* Ta₂Hf₂C₃ (space group C2/m): r2SCAN meta-GGA formation energy -0.86 eV/atom